Simulation summary

When gaseous c-C4H7F (name: fluorocyclobutane) is calculated with G0W0@ωB97X-D3(BJ)//ωB97X-D3(BJ) (remark: not checked against measurements), the vertical ionization energy from occupied level 11 (counted from the HOMO, degenerate levels as one) is 21.8 eV, the vertical ionization energy from occupied level 12 (counted from the HOMO, degenerate levels as one) is 22.1 eV, the vertical ionization energy from occupied level 13 (counted from the HOMO, degenerate levels as one) is 26.9 eV and the vertical ionization energy from occupied level 14 (counted from the HOMO, degenerate levels as one) is 37.0 eV.
When gaseous PClBr2 (name: dibromochlorophosphine) is calculated with G0W0@ωB97X-D3(BJ)//ωB97X-D3(BJ) (remark: not checked against measurements), the vertical ionization energy from occupied level 11 (counted from the HOMO, degenerate levels as one) is 24.9 eV and the vertical ionization energy from occupied level 12 (counted from the HOMO, degenerate levels as one) is 26.8 eV.